## rutile MoO2
PET-OMat-S (machine-learned potential) results
min. optical phonon freq. at Γ (imag. as negative): 167.4 cm^-1

## ordered Sn2.5Ge0.5C2 (space group #44)
DFT-PBEsol results
computed energy band gap: 0.0 eV

## ordered InP0.5As0.5 (space group #156)
DFT-PBEsol results
min. optical phonon freq. at Γ (imag. as negative): 35.68 cm^-1

## NiCo2Ga3 (space group #123)
DFT-HSE06 results
V/N: 12 Å^3/atom

## Zr2VMoGa2 (space group P-4m2)
DFT-r2SCAN results
min. optical phonon freq. at Γ (imag. as negative): 115.4 cm^-1

## ordered InP0.25Sb0.75 (space group #115)
DFT-HSE06 results
computed energy band gap: 0.3 eV

## ordered Rb0.5Na0.5ZnAs (space group #164)
DFT-r2SCAN results
V/N: 25 Å^3/atom

## YHfNb2Ge2 (space group #99)
BEEF-vdW results
formation energy from the elements: -0.6 eV per atom

## HfSnO4 (space group P-421m), 2 + 2 superlattice
DFT-r2SCAN results
V/N: 12 Å^3/atom

## Na2PtI6 (space group R-3)
rVV10 results
K0: 18 GPa

## NaBaAgVSe4 (space group #82)
DFT-r2SCAN results
min. optical phonon freq. at Γ (imag. as negative): 20.38 cm^-1

## Na4ZnAs2 (space group #166)
PET-OMat-S (machine-learned potential) results
formation energy from the elements: -0.4 eV per atom

## CsInBr2 (space group R-3m)
DFT-PBEsol results
remark: without LO-TO splitting
top zone-centre optical mode: 89 cm^-1

## PS2 (space group #12)
r2SCAN+D3(BJ) results
min. optical phonon freq. at Γ (imag. as negative): -191.7 cm^-1

## CsKRb2Te2 (space group P-3m1)
DFT-HSE06 results
computed energy band gap: 2.4 eV

## Ba3BrCl5 (space group #38)
optB88-vdW results
formation energy from the elements: -2.8 eV per atom

## ScInAl2N4 (space group P-4m2)
DFT-HSE06 results
electron band mass: 0.28 mₑ

## double perovskite Sr2AlTaO6 (space group Fm-3m)
PET-OMAD-S (machine-learned potential) results
V/N: 12 Å^3/atom

## barium monoferrite (BaFe2S4)
evGW0@r2SCAN results
computed energy band gap: 3.2 eV

## LaRuAs2 (space group R-3m)
TM results
density of states within about 0.2 eV of the Fermi energy: 0.543 states/eV per atom
average Fermi velocity: 4.275 10⁵ m/s

## ordered GaP0.25As0.5Sb0.25 (space group #25)
DFT-PBEsol results
remark: without LO-TO splitting
top zone-centre optical mode: 349 cm^-1

## MgSiAsP (space group #24)
SOGGA results
remark: doubtful
average electronic part of the relative permittivity: 9.695
zero-frequency electronic refractive index (directional average): 3.114

## VRu2Si (space group Fm-3m), at 2.5 GPa
DFT-PBEsol results
remark: not the ground state; without LO-TO splitting
top zone-centre optical mode: 308 cm^-1

## Na2CoSnI6 (space group #146)
PBEsol+SOC results
largest local spin magnetic moment μ_spin: 1.944 μ_B
max. abs. orbital moment on a single atom: 0.285 μ_B

## SrSn2 (space group #164)
DFT-PBEsol results
second-order elastic constant C33: 43.13 GPa
second-order elastic constant C44: 27.99 GPa
polarization-averaged intraband plasma energy: 1.800 eV
in-plane Drude plasma frequency: 2.005 eV
ωp ∥ c: 1.294 eV
(ρλ)_avg over directions: 86.44 10⁻¹⁶ Ω m²

## LuTaO4 (space group #13), on the lattice of GaTaO4
DD-RSH-CAM results
computed smallest valence-to-conduction band gap at the same k-point: 7.116 eV

## ordered Pb2SnS1.5Se1.5 (space group #12)
DFT (LDA) results
remark: doubtful: it includes the strain energy of another functional's geometry
formation energy from the elements: -0.5 eV per atom

## AgGeP2 (space group #122)
MACE-MPA-0 (machine-learned potential) results
remark: without LO-TO splitting
top zone-centre optical mode: 280 cm^-1

## ordered AlAs0.5Sb0.5 (space group #156), at 2 GPa
PBEsol on HSE06 bands + spin-orbit coupling results
isotropically averaged electron mobility μe at room temperature: 2923 cm² V⁻¹ s⁻¹
electron mobility in the ab plane at room temperature: 3215 cm² V⁻¹ s⁻¹
μn (∥ c, T = 300 K): 2339 cm² V⁻¹ s⁻¹
isotropically averaged hole mobility (T = 300 K): 695.0 cm² V⁻¹ s⁻¹
300 K ab-plane hole mobility μh: 950.7 cm² V⁻¹ s⁻¹
c-axis μp at room temperature: 183.8 cm² V⁻¹ s⁻¹

## YFI2 (space group #194)
rVV10 results
V/N: 28 Å^3/atom

## Ti4HfRu (space group #123)
DFT-r2SCAN results
formation energy from the elements: -0.2 eV per atom

## Ag2Ga2Te3S (space group C2)
AM05 results
remark: doubtful: it includes the strain energy of another functional's geometry
formation energy from the elements: -0.3 eV per atom